Calculations on Cr₅FeSe₃Te₃ [P3m1] with r2SCAN yield an average DOS within approximately ±0.4 eV of the Fermi level of 0.596 states/eV per atom, a spin polarization around the Fermi energy of 9.75 % and a largest local magnetic moment (spin contribution) of 3.813 μ_B.

Calculations on Mo₂NbS₈Ti [P3m1] (-3% uniaxial deformation along [11̄00]) with PBE+D3(BJ) yield an average DOS within approximately ±0.4 eV of the Fermi level of 0.289 states/eV per atom, an energy relative to the unstrained structure of 9.475 meV/atom and a uniaxial tensile stress (negative in compression) of -5.522 GPa.

With PBE, we obtain for Ge₃Ta₅ [I4/mcm] (with the lattice vectors of Mo₅Ge₃) an average DOS within approximately ±0.4 eV of the Fermi level of 0.442 states/eV per atom.

Calculations on Fe₄LaP₁₂ [Im3̄] with optB86b-vdW (remark: doubtful) yield an average DOS within approximately ±0.4 eV of the Fermi level of 0.305 states/eV per atom.

Calculations on MnFePtNi [Pmm2] (+2% biaxial strain in the (010) plane) with PBE (remark: doubtful) yield a mean atomic volume of 13.4 Å³ per atom.

Calculations on Co₄Ge₆Y [I4̄2m] with PBE yield a mean atomic volume of 15.5 Å³ per atom.

Calculations on AsKMg [P4/nmm] with PET-OMat-S (machine-learned potential) yield a min. optical phonon freq. at Γ (imag. as negative) of 95.42 1/cm.

With LDA, we obtain for In3Ga2P3As2 [Imm2] (+1.5% biaxial strain in the (010) plane) a longest As bond length in the first coordination shell of 2.601 angstrom and an ε_zz (z normal to the (010) plane) of -0.934 %.

With PET-OMat-S (machine-learned potential), we obtain for delta-NTi ((001) plane strained biaxially by +1.5%) an energy relative to the unstrained structure of 7.685 meV/atom and a mean biaxial stress (tension positive) of 8.179 GPa.

Calculations on GeHf₂Sn [R3m] with PBEsol yield a bulk modulus B_0 of 98 GPa.

With PBE, we obtain for Ge₅Si₃ [P3m1] ((0001) plane strained biaxially by +3%) a mean biaxial stress (tension positive) of 4.545 GPa.

With r2SCAN, we obtain for GePd₄Si [Pmmn] (P = 6 GPa) a mean atomic volume of 14.1 Å³ per atom.

Calculations on N₂TaTi [Cm] (Imm2 chemical order, 62% hetero-pairs) with PBE yield an a of 5.854 angstrom, a length of lattice vector b of 11.20 angstrom, a lattice constant c of 2.929 angstrom, a crystallographic density D_x of 10.26 g/cm³ and a nearest-neighbor distance averaged over all atoms of 2.171 angstrom.

With r2SCAN, we obtain for In2TeS [Fmmm] (-2% biaxial strain in the (100) plane) a longest S bond length in the first coordination shell of 2.505 angstrom and an ε_zz (z normal to the (100) plane) of 0.870 %.

With PBE, we obtain for AsNb₂S₄Sc [P3̄m1] a mean atomic volume of 19.8 Å³ per atom.

Calculations on hcp Ag with r2SCAN (remark: without LO-TO splitting) yield a highest-frequency Γ mode without LO–TO splitting of 161 1/cm.